crystal & symmetry & theory & formation energy [eV per atom] \\
\hline
cubic Al1 Ir1 Ru1 Ti1 & F$\bar{4}$3m, #216 & PET-OMat-S (machine-learned potential) & -0.96 \\